Calculated properties

Cl:CdS in the wurtzite (P6₃mc) phase at [Cl] = 1.2×10²¹ cm⁻³ (6.25% of the S sites), periodic array of neutral dopants, at the undoped r2SCAN+rVV10 lattice, no spin-orbit coupling
functional: LAK on r2SCAN geometries
remark: not checked against measurements
EF relative to the CB edge (undoped host, equal number of excess electrons, jellium countercharge): 1.286 eV

wurtzite AlN(0001) capacitor with Ru(0001) electrodes under short-circuit boundary conditions, 8 cation planes thick, hcp Ru strained to fit the film, abrupt single-domain model, with 1/3 N removed for each outermost cation at its top interface, polarized away from the top interface
functional: r2SCAN+rVV10
remark: not checked against measurements
electric field in the film perpendicular to the interfaces (positive in the polarisation direction): 4.5 MV/cm

gas-phase oxidative addition Rh(hfac)(CO) + N2H4 → Rh(hfac)(NH2)2(CO), hfac: hexafluoroacetylacetonate
functional: ωB97X-D3(BJ)
remark: spin-contaminated
entropy of activation at 298 K and 1 bar (singlet pathway, from separated reactants): -171.6 J/(mol K)
zero-point energy correction to the activation enthalpy from separated reactants (singlet pathway): -4.8 kJ mol⁻¹

AlN (10-10) face with all top aluminum sites singly occupied by OH and all top nitrogen sites singly occupied by hydrogen, B atom (bonded to 3 Cl, and to O of the surface) of intact adsorbed BCl3, coverage 1.08 per nm²
functional: PBEsol ΔSCF on r2SCAN+rVV10 geometries
remark: not checked against measurements; the surface is metastable, as it has a lower form; a bond of the surface opens
boron 1s core-electron binding energy shift (ΔCEBE) from B bonded to 3 Cl in gaseous BCl3: -2.94 eV